DFT results

* SrZnAsF (P4/nmm), (100) surface, 4.1 Å film: DFT-PBEsol ionization energy 4.10 eV
* ordered Mg0.5Zn0.5Te (Pna2_1), (100)-oriented surface, 11.4 Å film: DFT (LDA) ionization energy 5.71 eV
* Mg2Pb3S3Se2 (R3m), (11-20)-oriented surface, 6.0 Å film: DFT-r2SCAN ionization energy 4.72 eV
* ordered Rb0.2K0.8F, (110) film, about 11 Å thick ({321} on the underlying cubic axes), with Na for the outermost K: SOGGA ionization energy 5.75 eV
* Pt3Se4Te2, sheet: DFT (LDA) (remark: doubtful) ionization energy 5.22 eV
* Zn2HfO4 (Pbam), (010) surface, 14.4 Å film: DFT-PBEsol ionization energy 6.05 eV
* ordered InP0.8As0.2 (I-4), (100)-oriented surface, 18.7 Å film: HLE16 ionization energy 5.44 eV
* F6GeLiRb (P312), (11-20)-oriented surface, 7.8 Å film: r²SCAN+D3(BJ) ionization energy 7.21 eV
* orthorhombic BF4Na, (100)-oriented surface, 6.8 Å film: DFT-r2SCAN ionization energy 9.93 eV
* cesium aluminum antimonide Cs6AlSb3 (P2_1/m), (010)-oriented surface, 12.9 Å film: DFT-PBEsol ionization energy 2.33 eV
* magnesium manganese chloride MgMn2Cl6 (C2/m), sheet, 2 layers: r²SCAN+rVV10 (remark: not the ground state) ionization energy 6.88 eV
* CsInVCl6 (P312), (11-20) surface, 6.5 Å film: DFT-HSE06 (remark: not the ground state) ionization energy 6.00 eV
* cesium potassium palladium hydride CsKPdH2 (I4mm), (110)-oriented surface, 9.0 Å film: TPSS ionization energy 2.91 eV
* potassium silver carbide KAgC2 (P4/mmm), (110)-oriented surface, 14.9 Å film: DFT-PBEsol ionization energy 5.22 eV
* Br5Fr2NbSe (I4mm), (100)-oriented surface, 15.1 Å film: HSE12 ionization energy 6.96 eV
* At6Cs2Po (Fm-3m), (111)-oriented surface, 13.8 Å film: DFT-r2SCAN ionization energy 5.62 eV
* cesium magnesium bromide Cs2MgBr4 (I4/mmm), (100)-oriented surface, 8.0 Å film: DFT-PBEsol ionization energy 5.35 eV
* CaYSe2F (P4/nmm), (100) surface, 7.9 Å film: BEEF-vdW ionization energy 5.15 eV
* Cd5SeTe4 (I-4m2), (100) surface, 6.8 Å film: DFT-PBEsol ionization energy 5.25 eV
* barium manganese fluoride BaMnF4 (Cmc2_1), (010)-oriented surface, 22.6 Å film: HSEsol (remark: not the ground state) ionization energy 5.65 eV
* cadmium aluminum chloride CdAlCl4 (P-1), sheet, 2 layers: rev-vdW-DF2 ionization energy 6.66 eV
* BMg3N3 (P4/mmm), (110)-oriented surface, 8.7 Å film: DFT (LDA) ionization energy 4.13 eV
* CaMgGe (P4/nmm), (100) surface, 13.1 Å film: r²SCAN+rVV10 ionization energy 3.40 eV
* SnO2 (Fd-3m), (001) surface, 6.7 Å film: DFT-r2SCAN ionization energy 6.52 eV; vs experiment: SnO2 (P42/mnm): ionisation energy 7.9 eV (valence band maximum relative to vacuum)